Calculated properties

Crystal & System & Method & Remark & Energy of the final state relative to the neutral passivated site alone and H2O in the gas [eV] \\
\hline
Ga dangling bond with two As and one O back-bond near the Al$_{2}$O$_{3}$/cation-terminated In$_{0.5}$Ga$_{0.5}$As(001) interface & 0.5 Å into the In0.5Ga0.5As from interface 2, the lower cation-terminated (001) face of In0.5Ga0.5As against Al2O3, total charge 0, reaction: Ga-F + H2O → Ga-OH + HF & DFT-r2SCAN & one path at one site in one model; an end point may not be fully relaxed; the path dips below its end; not checked against measurements & 0.02 \\